Calculated properties

We ran DFT-r2SCAN on GdPt2Cd7 (space group Pmmm) and found that its density is 9.58 g/cm³, its cohesive energy is 2.57 eV/atom and its states at Fermi level is 0.366 per eV per atom.

When LiIrGa3 (space group R-3m) is calculated with DFT-PBE, the density is 6.89 g/cm³, the energy above competing phases is 108 meV/atom, the cohesive energy is 3.66 eV/atom and the states at Fermi level is 0.38 per eV per atom.

We ran r²SCAN+rVV10 on KPd3Se3 (space group Imma) and found that its density is 5.89 g/cm³, its energy above competing phases is 86 meV/atom, its cohesive energy is 3.73 eV/atom and its states at Fermi level is 0.25 per eV per atom.

We ran r²SCAN+rVV10 on WB2PSe3 (space group P-3m1) and found that its density is 6.70 g/cm³ and its cohesive energy is 5.10 eV/atom.

When LiMgPdP (space group F-43m) is calculated with DFT-r2SCAN, the density is 4.75 g/cm³, the energy above competing phases is 290 meV/atom, the cohesive energy is 3.19 eV/atom and the states at Fermi level is 0.31 per eV per atom.

When Lu2AsO2 (space group Ibam) is calculated with DFT-r2SCAN, the density is 8.61 g/cm³, the energy above competing phases is 105 meV/atom and the cohesive energy is 6.36 eV/atom.

We ran r²SCAN+rVV10 on KInTe2 (space group I4/mcm) and found that its density is 5.01 g/cm³, its energy above competing phases is -95 meV/atom and its cohesive energy is 3.03 eV/atom.

We ran r²SCAN+U on MgAlCrO4 (space group P-4m2) and found that its density is 4.01 g/cm³ and its energy above competing phases is 2 meV/atom.